Simulation summary

We ran HISS on an N vacancy near the interface of a SiO2 layer on the polar faces of GaN (0.7 Å into the GaN from interface 2, the N face, (000-1), of GaN against SiO2, total charge +1, reaction: among the atoms of the N vacancy + H2, a step that breaks Ga-H and Si-H and forms Ga-H and Si-H) (remark: one path at one site in one model; the products have a lower arrangement; not checked against measurements) and found that its E_FS − E_IS is 0.57 eV.
We ran RPBE on a C dangling bond (backed by three Si, a C adatom on the hollow site) near the interface of SiO2 on the polar faces of 4H-SiC (model 3) (0.5 Å into the amorphous SiO2 from interface 1, the Si face, (0001), of 4H-SiC against SiO2, total charge 0, reaction: C• + H2 → C-H + H) (remark: one path at one site in one model; the reactants have a lower arrangement; the products have a lower arrangement; the same calculation in HSE06 missed its lab check) and found that its E_FS − E_IS is -0.27 eV.